Computed values

Q: What does r²SCAN+U give for Ba2CuUO6 (I4/m)?
A: The net spin moment is 0.00 μ_B/atom.

Q: What does HSE06 hybrid DFT give for rock-salt strontium polonide?
A: The calculated minimum direct energy gap is 2.33 eV.